Computed values

With HSE06 hybrid DFT, we obtain for V5Ni [P-1, #2] a theoretical band gap of 0.00 eV.
Calculations on PtN2O2 [R-3m, #166] with rev-vdW-DF2 yield a hole eff. mass (directional harmonic avg.) of 3.588 m₀, a Hill-averaged shear modulus GH of 26.73 GPa, a VRH-averaged elastic modulus E of 66.95 GPa, an elastic stiffness coefficient c11 of 197.4 GPa and an elastic stiffness coefficient c12 of 50.99 GPa.
With PET-OMat-S (machine-learned potential), we obtain for MnPd5 [P-62m, #189] (+6.75% shear strain between [1-100] and [11-20]) (remark: not the ground state) a strain energy of 9.029 meV/atom and a shear stress of 2.661 GPa.
With DFT (PBEsol), we obtain for Fe6Co4NiPt [C2/m] a speed of sound (longitudinal, polycrystalline) of 5.205 km s⁻¹, a transverse acoustic velocity vT in polycrystalline form of 2.264 km s⁻¹ and a ΘD (elastic) of 337.4 K.
Calculations on LiNb3O8 [Cm] with r2SCAN meta-GGA yield a softest optical mode frequency at q = 0 (negative if unstable) of 72.40 cm⁻¹, an orientationally averaged electronic relative permittivity εr,∞ of 4.518 and a n_avg (long-wavelength limit, mean over directions) of 2.126.
Calculations on FrAlO2 [Fd-3m] with DFT (PBEsol) (remark: doubtful) yield a hole eff. mass (directional harmonic avg.) of 1.635 m₀.
With HISS, we obtain for HfNiSi [P4/nmm, #129] a softest optical mode frequency at q = 0 (negative if unstable) of 113.8 cm⁻¹.
Calculations on K4TlF5 [I4] with HSE06 hybrid DFT yield a theoretical band gap of 5.63 eV.
With HSE06 hybrid DFT, we obtain for HfTi2N2 [Immm, #71] (at 10 GPa) an average volume per atom of 11.7 Å3/atom.
Calculations on LuLiO2 [P63/mmc] with r2SCAN meta-GGA yield a theoretical minimum direct energy gap of 3.263 eV.
With PBEsol+DMFT, we obtain for MgTi3N [Pm-3m] a largest long-lived d-shell local moment in the paramagnetic state of 0.170 μB, a maximum instantaneous local moment of a d shell of 1.654 μB and a quasiparticle mass renormalisation of 1.272.
Calculations on TiRuCuSn [I-4m2] with DFT (PBEsol) yield a theoretical band gap of 0.00 eV.
With HSE06 hybrid DFT, we obtain for NaZr2BiTe2 [R-3m, #166] (remark: without LO-TO splitting) a highest optical phonon frequency at Γ of 198 cm⁻¹.
Calculations on TaNbV2C2 [P3m1] with MACE-MPA-0 (machine-learned potential) yield a K0 of 238 GPa.
With r²SCAN+rVV10, we obtain for YSc2Ga3N6 [P-3m1, #164] a theoretical minimum direct energy gap of 1.218 eV.
With DFT (PBEsol), we obtain for Zr6Ga2Al [P-62m, #189] a DOS within ~0.2 eV of EF of 1.211 states/eV per atom, a Hill-averaged shear modulus GH of 38.72 GPa, a VRH-averaged elastic modulus E of 104.0 GPa, an elastic stiffness coefficient c11 of 168.8 GPa, an elastic stiffness coefficient c12 of 76.95 GPa and an elastic stiffness coefficient c13 of 90.71 GPa.